DFT results

Nb-Fe-Ru-Ir compound NbFeRuIr (space group Pmmm, orthorhombic); r²SCAN; reflectance (450 nm) 61 %; reflectance (550 nm) 61 %; reflectance (633 nm) 59 %; reflectance (650 nm) 59 %
Hf-Ni-Ir-Al compound HfNiIrAl (space group F-43m, cubic); r²SCAN; reflectance (450 nm) 37 %; reflectance (550 nm) 40 %; reflectance (633 nm) 42 %; reflectance (650 nm) 42 %
Pd-Ag compound Pd₂Ag₃ (space group P4/mmm, tetragonal); r²SCAN; reflectance (450 nm) 54 %; reflectance (550 nm) 60 %; reflectance (633 nm) 63 %; reflectance (650 nm) 63 %
Ti2CoB2 (space group P4/mbm); r²SCAN; reflectance (450 nm) 53 %; reflectance (550 nm) 51 %; reflectance (633 nm) 49 %; reflectance (650 nm) 49 %
Hf-Fe-Co compound Hf₄FeCo₃ (space group I4/mmm, tetragonal); r²SCAN; reflectance (450 nm) 49 %; reflectance (550 nm) 47 %; reflectance (633 nm) 43 %; reflectance (650 nm) 43 %
Mn-Ni-Ir compound Mn₂Ni₃Ir₃ (space group Pmmm, orthorhombic); r²SCAN; reflectance (450 nm) 66 %; reflectance (550 nm) 64 %; reflectance (633 nm) 65 %; reflectance (650 nm) 66 %
Ag-Ga-Al compound AgGa₃Al (space group Pmma, orthorhombic); r²SCAN; reflectance (450 nm) 80 %; reflectance (550 nm) 79 %; reflectance (633 nm) 80 %; reflectance (650 nm) 80 %
YFe4In (space group F-43m); r²SCAN; reflectance (450 nm) 48 %; reflectance (550 nm) 57 %; reflectance (633 nm) 54 %; reflectance (650 nm) 52 %
scandium hafnium zirconium nitride (Sc₃HfZr₂N₆) (space group C2/m, monoclinic); r²SCAN; reflectance (450 nm) 8 %; reflectance (550 nm) 67 %; reflectance (633 nm) 85 %; reflectance (650 nm) 87 %
YBe13 (space group Fm-3c); r²SCAN; reflectance (450 nm) 44 %; reflectance (550 nm) 49 %; reflectance (633 nm) 48 %; reflectance (650 nm) 48 %
Sr-Mg-Al-Sn compound SrMgAlSn₂ (space group I-4m2, tetragonal); r²SCAN; reflectance (450 nm) 57 %; reflectance (550 nm) 56 %; reflectance (633 nm) 53 %; reflectance (650 nm) 53 %
Ca-Mg-Ga compound Ca₅Mg₄Ga (space group P4/mmm, tetragonal); r²SCAN; reflectance (450 nm) 56 %; reflectance (550 nm) 59 %; reflectance (633 nm) 64 %; reflectance (650 nm) 64 %